Calculated properties

| compound | symmetry | system | method | remark | result |
|---|---|---|---|---|---|
| N,F-codoped polar orthorhombic HfO2 (Pca2_1) with N on 3.12% and F on 3.12% of the anion sites | - | stress: 0, cell: Hf32O60N2F2, polarization switching: homogeneous, path: via tetragonal | r2SCAN+rVV10 | this method missed its lab check; the tetragonal structure is distorted; real films switch at far lower fields | Ec (intrinsic, max. path slope, forward) 20.9 MV/cm; homogeneous-switching coercive field from the path's steepest slope, backward 21.1 MV/cm |
| monoclinic zirconium dioxide | - | complex of a Nb substitutional on Zr and the O vacancy, charge 0, spin 1/2, on the O site with 4 Zr at a mean 2.21 Å, about C1 symmetry, nucleus: Zr with 7 O at 2.05 to 2.27 Å, 3.57 Å from the atom with the most spin | r2SCAN on HSE06 geometries | hardly checked against measurements for such a metal; the isotropic part is numerically unsure by about 3 MHz; the isotropic part lacks core polarization; in a test radical the isotropic part was over 25% off the all-electron value | isotropic component of the ⁹¹Zr hyperfine tensor -4.29 MHz |
| SiCl4 adsorbed on Co/Si-terminated CoSi(100) precovered with 1.3 iPr-amd per nm² | - | 1.56 nm² cell, iPr-amd: N,N'-diisopropylacetamidinate | RPBE//rev-vdW-DF2 | the same calculation in rev-vdW-DF2 missed its lab check on clean surfaces; the clean surface's cell may differ in width | coverage-induced change in adsorption energy from the clean surface (positive if weaker) 0.97 eV |
| tetragonal STO | #140 | Au substitutional on Ti, charge -2, spin 1/2, about C1 symmetry, nucleus: Au with 6 O at 2.09 to 2.33 Å, part of the defect and with the most spin | r2SCAN on HSE06 geometries | transition-metal guests' couplings missed their lab check; this charge is never the stable one; some of the distortion may be the host's own; the orbital term is left out, and may be large | isotropic HFCC of gold-197 -161 MHz; gold-197 anisotropic hf parameter b (A∥ = a + 2b) -23.5 MHz |
| CH3NH2(ads) → CH3(ads) + NH2(ads) on Ni2Al3(10-11) with Al termination | - | - | optB88-vdW//rev-vdW-DF2 | not checked against measurements | reaction energy for separately adsorbed reactants and products -1.63 eV |
| N2H4* → NH2NH* + H* on Mo(321) already carrying 10.8 × 10¹⁴ F adatoms/cm² | - | slab cell with a surface area of 1.11 nm² | harmonic transition-state theory on r2SCAN+rVV10//rev-vdW-DF2 | the same calculation in rev-vdW-DF2 missed its lab check on clean surfaces' barriers; any barrier to entering the layer is left out | log10 of the reactive sticking coefficient at 300 °C, neglecting site blocking by the layer 0.0 |
| adsorbate-free anatase TiO2(101) | - | reaction SiH(NMe2)3 → SiH(NMe2)2* + NMe2* (dissociative adsorption), A_cell = 1.16 nm² | r2SCAN+rVV10 | - | highest occupied level of the slab relative to the vacuum level before the reaction -7.86 eV; pre-reaction slab LUMO (vs. vacuum) -4.97 eV; change in outward dipole moment per cell from the initial surface to the transition state 0.31 e Å |
| clean m-HfO2(001) | - | surface Hf atom (bonded to 6 O, and to F of the adsorbate; 1.0 Å below the adsorbate-free surface's top heavy atom) beside reacted ClF3 (split into ClF (on O) and 2 × F (on Hf)), surface concentration Γ = 0.95 nm⁻² | r2SCAN ΔSCF on r2SCAN+rVV10 geometries | its lab check passed, but had no case like this; the surface is metastable, as it has a lower form; its calibration, in a metal, may not carry over; other products may be lower; less sure for a transition metal in a compound | Hf 4f7/2 BE (vs. E_vac of the adsorbate-free surface, one-point calibration to experiment) 22.09 eV |
| amorphous InGaZnO_x (In/Ga/Zn molar ratio 1/2/1) | - | Ga atom (with a share of the trapped electrons; neighbours O at 1.96, 1.98 and 2.01 Å; H at 1.76 Å; nearest metal Ga at 2.43 Å; 1.36 Å from the defect) at an O vacancy holding one H (charge -1; as H on metal; the missing O was bonded to 2 Ga and 1 Zn; nearest metals Ga at 1.4 Å, Ga at 2.1 Å, Zn at 2.6 Å, Ga at 2.9 Å and Ga at 3.1 Å) | LAK ΔSCF on r2SCAN geometries | not checked against measurements; a learned potential made the glass; it may ionize in a larger cell; metals trap two of the electrons, and in HSE06 such forms are almost never as stable as charge +1; without the cell's charged background, about 0.2 eV higher per unit of positive charge | Ga 2p XPS binding energy shift vs. the mean over Ga atoms in the defect-free film -0.59 eV |
| TiB2 (titanium diboride) | #191 | Sn_{i} migration | DFT (r2SCAN) | not checked against measurements; a lower path may be missing | migration barrier within the (001) plane 3.53 eV; Em (3D), upper bound 4.71 eV; diffusion barrier between interstitial sites, excluding paths that rest on a host atom's site 4.75 eV |
| CH2CHCH2 adsorbed on Al/Ir-terminated IrAl(110) precovered with 5.9 Al(CH3) per nm² | - | 1.02 nm² cell | RPBE//rev-vdW-DF2 | the same calculation in rev-vdW-DF2 missed its lab check on clean surfaces | formation energy with CH4(g) and H2(g) as reference states 4.63 eV |
| the reaction HCOOH* → HCO* + OH* on Ir(100) | - | - | harmonic transition-state theory on r2SCAN+rVV10//rev-vdW-DF2 | the same calculation in rev-vdW-DF2 missed its lab check on barriers | decadic logarithm of the forward rate coefficient in s⁻¹ at 200 °C 9.9; decadic logarithm of the forward rate coefficient in s⁻¹ at 300 °C 10.2; decadic logarithm of the forward rate coefficient in s⁻¹ at 400 °C 10.4; log10 kb (s⁻¹ per site, unit coverages) at 300 °C 3.1; log10 of the reaction probability per incident gas molecule at 300 °C 0.0 |
| AlN (aluminum nitride) | - | complex of a Zr substitutional on Al and the H interstitial, charge +1, spin 1/2, about Cs symmetry, nucleus: N with 3 Al at 1.90 to 1.92 Å and 1 Zr at 2.09 Å, 2.19 Å from the atom with the most spin | hybrid DFT (HSE06) | this charge is never the stable one | l = 1 component of the spin population in the atom's PAW sphere 0.036 electrons |
| amorphous In-Ga-Zn oxide (In:Ga:Zn = 1:3:6) | - | Zn atom (bonded to 4 O at 1.90 to 2.32 Å), defect-free, quenched sample 8 | DFT (r2SCAN) | such values missed their lab check; a learned potential made the glass; the sign means little, as η is near 1 | ⁶⁷Zn quadrupole coupling constant (C_Q) 31.2 MHz; electric-field-gradient (EFG) asymmetry η 0.94 |
| HfF3(PH3)⁺ formation from gas-phase HfF4(PH3) (e⁻ + HfF4(PH3) → HfF3(PH3)⁺ + F + 2e⁻) | - | - | CCSD(T)//ωB97X-D3(BJ) | not checked against measurements | thermodynamic threshold (T = 0 K) 13.07 eV |
| polar orthorhombic (Pca21) HfO2 with Al on 12.5% of the cation sites and compensating vacancies on 3.12% of the O sites | - | (001) film at -2% biaxial strain, one quasi-random Hf28Al4O62 cell, lowest unconstrained path found for polarization reversal in 32 formula units | DFT-PBEsol | not checked against measurements; a more distorted form of the stress-free polar phase is lower | energy barrier to polarisation reversal, ΔEb 5.2 meV per formula unit |